Calculated properties

Q: What does r2SCAN give for Zr_Al in aluminium nitride (AlN) (neutral, 1 unpaired electron) (remark: the force constants are rough)?
A: The Zr–N stretching force constant for the 2 nearest N neighbors is 8.2 eV/Å², the k_stretch(Zr–N) for the 3rd nearest N is 11.2 eV/Å² and the k_stretch(Zr–N) for the 4th nearest N is 7.5 eV/Å².